* Sc2TiIn3 (P4/mmm): DFT-PBEsol (remark: doubtful: two programs disagree under PBEsol) electronic DOS in a window of about ±0.4 eV centered on the Fermi energy 0.806 states/eV per atom, maximum spin magnetic moment on a single atom 0.362 Bohr magnetons
* Au4Ag2ZnCd (I4/mmm): WC electronic DOS in a window of about ±0.4 eV centered on the Fermi energy 0.291 states/eV per atom
* Al4CoNi (P2/m): hybrid DFT (HSE06) electronic DOS in a window of about ±0.4 eV centered on the Fermi energy 0.168 states/eV per atom, highest phonon frequency at q = 0 for the cell used in the calculation 469.5 cm⁻¹
* W2InGaO8 (Imm2): HSE12 electronic DOS in a window of about ±0.4 eV centered on the Fermi energy 0.207 states/eV per atom